Compound  System  Theory  Remark  ε(+2/+1) − E_VBM, 4H-SiC [eV]
interstitial C near the interface between nitrided SiO2 and the polar faces of 4H-SiC  2.2 Å into the amorphous SiO2 from interface 2, the C face, (000-1), of 4H-SiC against nitrided SiO2, bonded to 1 O + 1 Si at charge +2, bonded to 1 O + 2 Si at charge -2  DFT (r2SCAN)  one site in one model; a metastable level in HSE06; includes a wider rearrangement of the stack; not converged with the cell's size; the same calculation in HSE06 missed its lab check  0.99